We ran r2SCAN on SrPtSnSi2 (I4mm) and found that its number of electrons in occupied 3p states per Si atom is 2.9 and its barycentre of the filled part of the Si 3p band referenced to the Fermi energy is -3.69 eV.